Calculated properties

SiH4* → SiH3* + H* on Si-terminated IrSi(011) (b < a < c) with 5.7 F nm⁻² preadsorbed, 1.57 nm² cell; r2SCAN+rVV10//rev-vdW-DF2 (remark: the same calculation in rev-vdW-DF2 missed its lab check on clean surfaces' barriers; the layer has a lower arrangement that the search missed; the saddle has no imaginary mode on a rigid slab; the surface itself rearranges; the layer rearranges into a lower form than its reference); transition-state energy referenced to the vapor-phase reactant -1.54 eV
3C-SiC, iron interstitial (Fe_i), neutral, 2 unpaired electrons; r2SCAN + T-matrix (remark: not checked against measurements; leaves out scattering by the defect's spin or reorientation); lowest resonant phonon-scattering frequency, sharp or broad, from the scattering phase shifts 4.4 THz
gaseous Cu(nacnac)(SMe2), name: (dimethyl sulfide)(N,N'-dimethyl-2,4-pentanediiminato)copper; binary-encounter-Bethe (BEB) theory on G0W0 levels//ωB97X-D3(BJ) (remark: not checked against measurements); maximum total electron-impact ionization cross section 39.2 Å²; electron energy at the ionization cross section maximum 78 eV
Si(100)(2×1) with 0.5 ML OH and 0.5 ML H paired on each dimer, with OH confined to one side of the row, adsorbed product of the step O-H* + O-Si(SiCl3)Cl2* → (O)2Si(SiCl3)Cl* + HCl (earlier: Si2Cl6 binds at O-H and loses Cl as HCl; SiCl3 = trichlorosilyl), coverage 0.85 per nm²; r2SCAN on r2SCAN+rVV10 geometries (remark: the surface is metastable, as it has a lower form; the product may have lower forms); vacuum-level shift upon adsorption (vs. the adsorbate-free surface) 0.59 eV
the reaction CO* → C* + O* on Si-terminated NbSi2(10-12) precovered with 13.7 Si per nm², 1.53 nm² cell; optB88-vdW//rev-vdW-DF2 (remark: the same calculation in rev-vdW-DF2 missed its lab check on clean surfaces' barriers; the layer has a lower arrangement that the search missed; the surface itself rearranges); reverse activation barrier from the separately adsorbed products 2.08 eV; transition-state energy referenced to the vapor-phase reactant -0.39 eV; change in transition-state energy from the clean surface, with both energies relative to the gas -0.04 eV
the reaction Ir(acac)2* + H* → Ir(acac)* + Hacac* on Ir(211), Hacac: acetylacetone (enol), acac: acetylacetonate; harmonic transition-state theory on rev-vdW-DF2 (remark: this method missed its lab check on barriers; the saddle is only one stage's, and another may be higher; the barrier may be far too high, as the path may not begin at the reactant's lowest pose; DFT didn't follow the whole path); 200 °C forward rate constant per site at unit coverages, log10(k/s⁻¹) -3.3; 300 °C forward rate constant per site at unit coverages, log10(k/s⁻¹) -0.4; 400 °C forward rate constant per site at unit coverages, log10(k/s⁻¹) 1.7; log₁₀(k_−1/s⁻¹), reverse step, per site with θ = 1 for each reacting adsorbate, T = 300 °C 2.1
gaseous MgPhCl, name: chloro(phenyl)magnesium; ωB97M-V//ωB97X-D3(BJ); cation relaxation energy (E_rearranged − E_neutral geometry) -0.75 eV; energy of the relaxed anion relative to the anion at the neutral geometry -0.58 eV
amorphous InGaZnO4 (cooled at 3 K/ps), H on metal at an O vacancy holding one H (charge -1; with two electrons trapped on metals); r2SCAN (remark: such values missed their lab check, which had only other elements; a learned potential made the glass; some sites may ionize in a larger cell; some sites include a lasting rearrangement of the glass; most sites are probably less stable than at charge +1); ⟨abs(C_Q)⟩ of ²H over 7 sites bonded to 1 In and 1 Zn 0.051 MHz; ⟨abs(C_Q)⟩ of ²H over 3 sites bonded to 1 In and 2 Zn 0.048 MHz; ⟨abs(C_Q)⟩ of ²H over 3 sites bonded to 2 Zn 0.058 MHz
wurtzite GaN (space group P63mc), S on N's site next to a vacancy of Ga, net spin 1 μB at charge -1 and 0 μB at charge -2; HISS (remark: from an extrapolated curve; such barriers missed their lab check, and real ones can be far lower); classical hole capture barrier at charge -2 from the configuration coordinate diagram 1.22 eV
amorphous 2:3:1 indium-gallium-zinc oxide, O atom (neighbours Ga at 1.84 Å (which has 5 O), Ga at 1.87 Å (4 O)), defect-free, quenched sample 5, 1 eV broadening, energy scale calibrated to ZnO's measured peak; r2SCAN with half a core hole (remark: not checked against measurements; a learned potential made the glass); O K-edge absorption cross section at the 1st of 3 peaks 1.50 Mb; O K-edge XAS intensity at the top of peak 2 of 3 (as a cross section) 0.52 Mb; absolute height of the 3rd of 3 oxygen K-edge absorption peaks 0.45 Mb
decomposition of the HF adsorbate to F and H adatoms on aluminum-terminated Ni2Al3(10-11); harmonic transition-state theory on rev-vdW-DF2 (remark: this method missed its lab check on barriers); log10(k_1/s⁻¹), forward step, T = 200 °C 12.4; log10(k_1/s⁻¹), forward step, T = 300 °C 12.4; log10(k_1/s⁻¹), forward step, T = 400 °C 12.4; log₁₀(k_−1/s⁻¹), reverse step, per site with θ = 1 for each reacting adsorbate, T = 300 °C -6.2; log10 of the reactive sticking coefficient at 300 °C 0.0
amorphous 1:4:1 indium-gallium-zinc oxide, Ga atom (neighbours O at 1.77, 1.83, 1.85 and 2.10 Å; nearest metal Ga at 2.79 Å; 2.94 Å from the defect) at an O vacancy (charge +2; the missing O was bonded to 3 Ga; nearest metals Ga at 2.3 Å, Ga at 2.3 Å, Ga at 2.9 Å, Zn at 3.0 Å and Ga at 3.0 Å); r2SCAN ΔSCF (remark: not checked against measurements; a learned potential made the glass; includes a lasting rearrangement of the glass; without the cell's charged background, about 0.2 eV higher per unit of positive charge); Ga 2p BE shift vs. mean Ga BE of the defect-free film 0.46 eV